Computed values

| Formula | Case | Method | Remark | Result |
|---|---|---|---|---|
| SiH₄(ads) on Mo(110) with an initial acetylacetonate coverage of 1.7 per nm² | 1.75 nm² cell, acac: acetylacetonate | rev-vdW-DF2 | the layer rearranges into a higher form than its reference, and a lower one may exist; an adsorbed state may be short-lived; it may split as it lands; the search may have missed a lower arrangement of the layer | net atoms-in-molecules (AIM) charge of the adsorbate -0.72 e; adsorption-induced work function change -0.04 eV; maximum harmonic vibrational wavenumber of the adsorbate 2115 1/cm |
| cleavage of CH₃CH₂I* into C₂H₅* and I* on the (0001) face of ruthenium predosed with 3.1 Me-amd per square nanometre | 1.59 nm² cell, Me-amd: N,N'-dimethylacetamidinate | rev-vdW-DF2 | not checked against measurements | surface reaction energy ΔE, each adsorbate in its own cell -1.26 eV |
| baddeleyite (zirconium dioxide) | Ga_Zr–Ga_Zr complex, charge -1, spin 1/2, about C1 symmetry, nucleus: O with 1 Ga at 1.91 Å and 2 Zr at 2.10 to 2.13 Å, 2.77 Å from the atom with the most spin | HSE06 | this charge is never the stable one | a_iso(¹⁷O) -3.19 MHz; anisotropic part b of the ¹⁷O hyperfine interaction (A∥ = a_iso + 2b) -3.40 MHz; ¹⁷O NQCC -3.48 MHz; quadrupole asymmetry parameter 0.68; local spin population from Voronoi analysis 0.016 electrons; PAW-sphere s spin population of the atom 0.001 electrons |
| (0001) face of bare cobalt | ordered monolayer of the alkyne C8H6 (R-C≡CH → RCC* + ½ H2, R = phenyl), molecular coverage 3.17 nm⁻², 1 per periodic cell | rev-vdW-DF2 | this kind of calculation missed its lab check; such tilts were far too large | chain tilt θ_t away from the perpendicular to the surface 43 ° |